Calculated properties

We ran DFT-LDA on an intermetallic NiPt(11-20) slab [P3m1] (t_film = 4.0 Å) and found that its net magnetic moment μ is 0.65 μ_B/atom. We ran r2SCAN+rVV10 on the (11-20) surface of CrTiSiN [R3m] (8.7 Å film) and found that its net magnetic moment μ is 0.71 μ_B/atom. When the manganese gallium germanide Mn8Ga3Ge [Amm2] is calculated with HISS, the net magnetic moment μ is 2.67 μ_B/atom. We ran r²SCAN on the manganese iridium rhodium selenide Mn3IrRhSe8 [Cm] (remark: not the ground state) and found that its net magnetic moment μ is 0.85 μ_B/atom. When intermetallic MnPdNi4 [P-1] is calculated with BEEF-vdW, the net magnetic moment μ is 1.03 μ_B/atom. When intermetallic MnPt4Pd3 [I4/mmm] is calculated with r²SCAN, the net magnetic moment μ is 0.71 μ_B/atom. We ran r2SCAN+rVV10 on the (010) surface of Ca2MnO4 [Pbam] (13.9 Å film) and found that its net magnetic moment μ is 0.43 μ_B/atom. When TaWIr3Co3 [Amm2] is calculated with vdW-DF-cx, the net magnetic moment μ is 0.00 μ_B/atom. When Fe3GaAl2 [P4/mmm] is calculated with GGA-PBEsol, the net magnetic moment μ is 0.33 μ_B/atom. When an intermetallic CoPtNi3(110) slab [I4mm] (t_film = 7.3 Å) is calculated with r²SCAN, the net magnetic moment μ is 0.89 μ_B/atom. We ran BEEF-vdW on an intermetallic Fe2Ir(100) slab [C2/m] (t_film = 4.2 Å) and found that its net magnetic moment μ is 2.30 μ_B/atom. When intermetallic FePt2 [I4/mmm] is calculated with HSE12s, the net magnetic moment μ is 1.41 μ_B/atom. We ran GGA-PBEsol on intermetallic IrCo4Pt [C2] and found that its net magnetic moment μ is 1.15 μ_B/atom. We ran GGA-PBEsol on the (11-20) surface of IrCo3Ni [R3m] (3.8 Å film) and found that its net magnetic moment μ is 1.24 μ_B/atom. When an intermetallic Mg2FeGa3(10-10) slab [P63/mmc] (t_film = 4.5 Å) is calculated with DFT-LDA, the net magnetic moment μ is 0.31 μ_B/atom. We ran r²SCAN on a Sr2CuCrO3S(100) slab [P4/nmm] (t_film = 7.7 Å) and found that its net magnetic moment μ is 0.38 μ_B/atom. We ran GGA-PBEsol on an intermetallic Fe3Al5(110) slab [P4/mmm] (t_film = 10.4 Å) and found that its net magnetic moment μ is 0.28 μ_B/atom. When the (010) face of plutonium osmium boride PuOsB4 [Cmmm] (t_film = 9.4 Å) is calculated with GGA-PBEsol (remark: not the ground state), the net magnetic moment μ is 0.70 μ_B/atom. We ran GGA-PBEsol on a mu-Ta7Fe6(10-11) slab (t_film = 4.2 Å) and found that its net magnetic moment μ is 0.60 μ_B/atom. We ran HSEsol on the ytterbium cobalt nickel silicide YbCoNiSi2 [F222] and found that its net magnetic moment μ is 0.21 μ_B/atom. When protactinium tetrachloride (PaCl4) [I41/amd] is calculated with mTASK, the net magnetic moment μ is 0.20 μ_B/atom. When the copper nickel oxide CuNiO2 [C2/m] is calculated with r2SCAN+rVV10 (remark: doubtful), the net magnetic moment μ is 0.25 μ_B/atom. We ran HISS on the (10-10) face of magnesium vanadium nitride MgVN2 [R-3m] (t_film = 6.7 Å) and found that its net magnetic moment μ is 0.25 μ_B/atom. When the (110) surface of Ru4FeGa5 [P4/mmm] (8.4 Å film) is calculated with GGA-PBEsol, the net magnetic moment μ is 0.23 μ_B/atom. We ran mBEEF on intermetallic Zr2Sn2FeCo [P4212] and found that its net magnetic moment μ is 0.27 μ_B/atom. We ran r2SCAN+rVV10 on an intermetallic TaCo5(100) slab [Cmmm] (t_film = 3.6 Å) and found that its net magnetic moment μ is 1.27 μ_B/atom. When the cesium rhenium fluoride CsReF6 [R-3] is calculated with GGA-PBEsol, the net magnetic moment μ is 0.25 μ_B/atom. When intermetallic ErV2Ga4 [I4/mmm] is calculated with GGA-PBEsol, the net magnetic moment μ is 0.40 μ_B/atom. We ran HSE on the (010) surface of Mn6Co5Ga [Cmmm] (12.0 Å film) and found that its net magnetic moment μ is 2.60 μ_B/atom. When a film with its surfaces parallel to the (110) planes of intermetallic Cr4Al (≈9-Å-thick layer, film plane {310} in the underlying cubic frame, outermost Cr exchanged for Mn) is calculated with GGA-PBEsol (remark: doubtful), the net magnetic moment μ is 0.34 μ_B/atom. When TiAu2Ga [P4/mmm] is calculated with HSE, the net magnetic moment μ is 0.26 μ_B/atom. We ran DFT-LDA on intermetallic Ni5Cu [P4/mmm] and found that its net magnetic moment μ is 0.44 μ_B/atom.